Simulation summary

| formula | symmetry | method | energy of mixing from ZrNAt and ZrNI in the Pmmn structure [meV/atom] |
|---|---|---|---|
| Zr₄N₄AtI₃ | Fmm2 | HSE06+D3 | -0.144 |